Task: estimate the r²SCAN-D4//ωB97X-D3(BJ) result for an intermediate of the gas-phase ligand exchange Ru(acac)3 + BH3 → RuH(acac)2 + BH2OC(CH3)(CHC(CH3)(O)) (doublet, with both the old and the new bonds; acac: acetylacetonate) (remark: not checked against measurements).
Answer: enthalpy at 298 K relative to the separated reactants -76.1 kJ/mol